First-principles data

Calculations on the etch step *RuO2 + *F → RuO2F(g) (the Ru is an adatom, and takes F from the terrace) on Ru(10-10) with 9.8×10¹⁴ F/cm² on its terrace (0.92 nm² cell) with RPBE//r²SCAN+rVV10 (remark: not checked against measurements; its electronic state is in doubt; r2SCAN+rVV10's magnetism here may be an artefact) yield a reaction energy to the adsorbed products, before desorption of -0.01 eV and a reaction energy to the adsorbed product in its most stable configuration found of -0.69 eV. Calculations on the surface reaction CH₂C(O)CHCO_ads → CHC(O)CHCO_ads + H_ads on single-crystal Rh(100) with RPBE//rev-vdW-DF2 (remark: not checked against measurements) yield a reaction energy E_rxn, non-interacting separate adsorbates of 0.35 eV. With RPBE//rev-vdW-DF2, we obtain for the step Al(CH₃)* → Al* + CH₃* on the Al-terminated Ni₂Al₃(10-11) face (remark: this method puts whole depositions too far uphill) a reaction energy E_rxn, non-interacting separate adsorbates of -0.11 eV. With rev-vdW-DF2, we obtain for Al(C2H5)2(Cp)* ⟶ Al(C₂H₅)₂* + (Cp)* on Al/Ru-terminated RuAl (110) (remark: this method puts whole depositions too far uphill; an adsorbate's ring lies on the surface, and has nearly left its metal) a reaction energy E_rxn, non-interacting separate adsorbates of -0.25 eV. Calculations on the reaction Al(CH3CH(CH2)CH3)2(MeCp)* → Al(CH3CH(CH2)CH3)2* + (MeCp)* on Al-terminated D023-ZrAl3(110) with RPBE//rev-vdW-DF2 (remark: this method puts whole depositions too far uphill) yield a reaction energy E_rxn, non-interacting separate adsorbates of -0.96 eV. Calculations on the reaction O-H* + O-BCl2* → (O)2BCl* + HCl (later ligand exchange; following O-H* + BCl3 → O-BCl2* + HCl; the grafted B is bonded to one O of the surface) on (0001)-oriented α-Al₂O₃ with a hydroxylated surface, 15.3 bridge-bonded OH per nm² (1.37 nm² cell) with RPBE//r²SCAN+rVV10 (remark: not checked against measurements) yield an overall reaction energy to separated products, best site found of -0.52 eV. With r²SCAN+rVV10//rev-vdW-DF2, we obtain for MoCl₄* + SiI₃* → MoCl₃* + SiClI₃* on Si-terminated h-MoSi₂(10-11) (remark: this method puts whole depositions too far uphill; the surface itself rearranges; an adsorbate has partly split) a reaction energy E_rxn, non-interacting separate adsorbates of 0.53 eV. With r²SCAN+rVV10//rev-vdW-DF2, we obtain for the surface reaction SiClI₃(a) → SiClI₂(a) + I(a) on the Si termination of HfSi(210) (unit cell axes b < c < a) (remark: not checked against measurements; an adsorbate has partly split; a pose with a barely broken bond is lower) a reaction energy E_rxn, non-interacting separate adsorbates of -0.79 eV. Calculations on the etch step (*Si)(*SiF)2SiF + F2(g) → (*Si)(*SiF)SiF2 + *SiF2 (F2 breaking the Si-Si chain bond) on Si(110) surface with each topmost Si atom bonded to one F atom (1.25 nm² cell) with HSE06-D3(BJ)//r²SCAN+rVV10 with a ωB97M-V cluster correction (remark: not checked against measurements; the molecule's second half may instead land elsewhere or escape) yield an E(product) − E(separated reactants) of -7.06 eV. Calculations on the reaction Si-CH3 + HBr → Si-Br + CH4 of one molecule with one Si-CH3 bond in porous methylated silica glass (SiCOH) containing two CH3 groups per three Si (modeled by Si₂₇C₁₈O₄₅H₅₄) (at one 1.84 Å bond picked as typical, with the attacked Si bonded to 3 O and 1 C, and the leaving C to 3 H and 1 Si at angles of 110°, 111° and 111° to the bond) with r²SCAN+rVV10 (remark: this method missed its lab check on reaction energies; the glass is a bond-switching model) yield a final-state energy relative to the free reactant molecule and pristine glass (by-product in the gas phase, negative if exoergic) of -0.97 eV. Calculations on the etch step *HfBr2 + HBr(g) → *HfBr2-Br + H (on 1 O), where Br is shared with Hf (HBr splitting its H-Br bond; once the site has reacted with 2 HBr) on uncovered monoclinic HfO₂ (001) (1.06 nm² cell) with r²SCAN+rVV10 (remark: not checked against measurements; other bonds change too; the product isn't quite the equation's; the surface is metastable, as it has a lower form) yield an E(product) − E(separated reactants) of -1.42 eV. Calculations on the ligand transfer O* + Hacnac → O-H* + acnac* (acnac = 4-iminopent-2-en-2-olate), which hands acnac to a top Y atom (originally bonded to 5 O) on clean Y₂O₃(111) slab with the bixbyite structure (1.94 nm² cell) with HSE06-D3(BJ)//r²SCAN+rVV10 (remark: not checked against measurements; the ligand ends on another atom) yield an E(product) − E(separated reactants) of -2.52 eV. Calculations on the reaction N2* → 2 N* on Si-terminated NbSi2(10-12) precovered with 5.9 N per nm² (1.53 nm² cell) with r²SCAN+rVV10//rev-vdW-DF2 (remark: not checked against measurements; the surface itself rearranges; the layer rearranges into a lower form than its reference) yield a reaction energy E_rxn, non-interacting separate adsorbates of -1.20 eV. Calculations on the reaction CH3* + H* → CH4(g) (recombinative desorption) at neighbouring atoms of two dimers in one row (Ge-CH3 and Sn-H) on otherwise clean Ge(001)-(2×1) surface (2.56 nm² cell) with HSE06-D3(BJ)//r²SCAN+rVV10 (remark: not checked against measurements) yield a ΔE_rxn (separated products) of 0.27 eV, a reaction energy to the adsorbed products, before desorption of 0.29 eV and an energy of desorption of the gaseous product of -0.02 eV. Calculations on the reaction AlH2(iPr-amd)* → AlH2* + iPr-amd* on Al/Cu-terminated θ-CuAl2(101) (iPr-amd: N,N'-diisopropylacetamidinate) with r²SCAN+rVV10//rev-vdW-DF2 (remark: this method puts whole depositions too far uphill) yield a reaction energy E_rxn, non-interacting separate adsorbates of 0.41 eV. With r²SCAN+rVV10//rev-vdW-DF2, we obtain for MoOI₃* → MoOI₂* + I* on the Si-terminated Mo₅Si₃(110) surface (remark: this method puts whole depositions too far uphill) a reaction energy E_rxn, non-interacting separate adsorbates of -1.11 eV. Calculations on the reaction Al(N(CH3)2)3Cl* → Al(N(CH3)2)3* + Cl* on Al-terminated NiAl(100) with rev-vdW-DF2 (remark: this method puts whole depositions too far uphill) yield a reaction energy E_rxn, non-interacting separate adsorbates of -0.20 eV. Calculations on the reaction Hf-O + HCl → Hf-Cl + H-O of one molecule with one Hf-O bond in vitreous HfAl₂O₅ (at one 3.89 Å bond picked for a low transition state and for a low product, with the attacked Hf bonded to 6 O, and the leaving O to 1 Al and 2 Hf at angles of 64°, 67° and 134° to the bond) with r²SCAN on r²SCAN+rVV10 geometries (remark: the same calculation in r2SCAN+rVV10 missed its lab check on reaction energies; a learned potential made the glass; other bonds change too; the search is unsure in glasses with a metal; the molecule falls apart with no barrier; the attacked bond doesn't fully break; counted from a lower form of the glass) yield a reaction energy ΔE referenced to the isolated molecule and the bare glass, negative if favorable of -0.36 eV. With r²SCAN+rVV10//rev-vdW-DF2, we obtain for the reaction Cu(CF3C(O)CC(CF3)O)(cod)* → Cu(cod)* + CF3C(O)CC(CF3)O* on Al/Cu-terminated η2-CuAl(001) (axes b < c < a) (cod: 1,5-cyclooctadiene) (remark: this method puts whole depositions too far uphill) a reaction energy E_rxn, non-interacting separate adsorbates of -0.93 eV. With r²SCAN+rVV10//rev-vdW-DF2, we obtain for SiH₂I₂(ads) → SiHI₂(ads) + H(ads) on Me-amd-precovered (1.9 nm⁻²) Ni/Si-terminated NiSi(111) (1.54 nm² cell, Me-amd: N,N'-dimethylacetamidinate) (remark: not checked against measurements; a pose with a barely broken bond is lower; an adsorbed state may be short-lived; it may split as it lands; the layer rearranges into a higher form than its reference, and a lower one may exist; the search may have missed a lower arrangement of the layer) a reaction energy E_rxn, non-interacting separate adsorbates of -1.38 eV. With HSE06-D3(BJ)//r²SCAN+rVV10, we obtain for the etch step (*As)2(*AsF)GaF → the surface without it + GaF(g) (GaF leaving; once the site has reacted with 1 F2) on bare GaAs(110) (1.35 nm² cell) (remark: not checked against measurements; it's only for a move to another site) a reaction energy to the adsorbed products, before desorption of 1.61 eV. With rev-vdW-DF2, we obtain for the reaction CCHCH2CHCCH2CH2CO* → CCHCH2CHCCHCH2CO* + H* on Pt(111) (remark: not checked against measurements) a reaction energy E_rxn, non-interacting separate adsorbates of 0.01 eV. With r²SCAN+rVV10, we obtain for the etch step (*Ge)GeCl3 + HCl(g) → *GeH + GeCl4(g) (HCl breaking the last Ge-Ge back bond; once the site has reacted with 2 Cl2) on Cl-covered Si₀.₅Ge₀.₅(100) surface (2×1, 1 Cl on each dimer atom) (at the Ge that starts bonded to Cl at 2.17, Cl at 2.17, Cl at 2.18 and Ge at 2.57 Å, whose 2.57 Å bond breaks, 1.22 nm² cell) (remark: not checked against measurements; includes the strain of a crowded layer; may include the relief of strain in an etched pit; one random arrangement of the alloy) a reaction energy from separated reactants to separated products of -1.53 eV, an E(adsorbed products) − E(separated reactants) of -1.84 eV and a desorption energy E_des of the volatile product of 0.31 eV. Calculations on O₂* dissociation to 2 O* on Cp/Ir(111) at 1.2 Cp/nm² (1.61 nm² cell) with rev-vdW-DF2 (remark: not checked against measurements) yield a reaction energy E_rxn, non-interacting separate adsorbates of -2.29 eV.